{"formula": "CaNiCN", "sg": "P4/nmm, tetragonal", "xc": "PBEsol+DMFT", "highest long-lived on-site d-electron moment in the paramagnetic (PM) phase [Bohr magnetons]": 0.016, "maximum instantaneous local moment of a d shell [Bohr magnetons]": 0.829}
{"formula": "Fe3AuN", "sg": "Pm-3m, cubic", "xc": "PBEsol+DMFT", "highest long-lived on-site d-electron moment in the paramagnetic (PM) phase [Bohr magnetons]": 1.873, "maximum instantaneous local moment of a d shell [Bohr magnetons]": 2.405, "quasi-particle mass in units of the bare band mass": 4.502}
{"formula": "HfZrTi2N4", "sg": "R-3m", "case": "O substituting for N (next to 3 Hf and 3 Ti), 6.25% O", "xc": "PBEsol+DMFT", "highest long-lived on-site d-electron moment in the paramagnetic (PM) phase [Bohr magnetons]": 0.126, "maximum instantaneous local moment of a d shell [Bohr magnetons]": 1.441}
{"formula": "Mn2FeGe3", "sg": "Cmmm, orthorhombic", "case": "neutral Ge-on-Fe antisite, 36-atom cell", "xc": "PBEsol+DMFT", "highest long-lived on-site d-electron moment in the paramagnetic (PM) phase [Bohr magnetons]": 1.948, "maximum instantaneous local moment of a d shell [Bohr magnetons]": 2.584}
{"formula": "MnAu14Ge", "sg": "Amm2, orthorhombic", "xc": "PBEsol+DMFT", "highest long-lived on-site d-electron moment in the paramagnetic (PM) phase [Bohr magnetons]": 3.920, "maximum instantaneous local moment of a d shell [Bohr magnetons]": 4.004}
{"formula": "V3N2", "sg": "R-3c, rhombohedral", "xc": "PBEsol+DMFT", "highest long-lived on-site d-electron moment in the paramagnetic (PM) phase [Bohr magnetons]": 0.175, "maximum instantaneous local moment of a d shell [Bohr magnetons]": 1.778}
{"formula": "SrPdAuSi2", "sg": "I-4m2", "case": "Ga substituting for Si, 1 in 10", "xc": "PBEsol+DMFT", "highest long-lived on-site d-electron moment in the paramagnetic (PM) phase [Bohr magnetons]": 0.016, "maximum instantaneous local moment of a d shell [Bohr magnetons]": 0.680}
{"formula": "Co2PdNi5", "sg": "Pbam", "xc": "PBEsol+DMFT", "highest long-lived on-site d-electron moment in the paramagnetic (PM) phase [Bohr magnetons]": 1.509, "maximum instantaneous local moment of a d shell [Bohr magnetons]": 1.836}